[r²SCAN on HSE06 geometries] beta-Ga2O3 (C2/m), Li on Ga's site next to Zn on Ga's site, charge 0, spin 1/2, on the Ga site with 4 O at a mean 1.84 Å and the Ga site with 4 O at a mean 1.84 Å, about C1 symmetry, nucleus: Ga with 4 O at 1.83 to 1.86 Å, 3.2 Å from the atom with the most spin (remark: the isotropic part lacks core polarization; in a test radical the isotropic part was over 25% off the all-electron value): isotropic ⁶⁹Ga hyperfine coupling a = -47.5 MHz, axial ⁶⁹Ga hyperfine coupling b (A∥ = a + 2b) = 0.86 MHz
[DD-PBE0 on HSE06 geometries] gallium mononitride, defect pair of manganese substituting for gallium and a nitrogen vacancy defect, charge +1, spin 2, about Cs symmetry, nucleus: Ga with 4 N at 1.93 to 1.95 Å, 3.23 Å from the atom with the most spin, mean of 2 alike (remark: the isotropic part lacks core polarization): isotropic ⁶⁹Ga hyperfine coupling a = 16.7 MHz, axial ⁶⁹Ga hyperfine coupling b (A∥ = a + 2b) = 1.32 MHz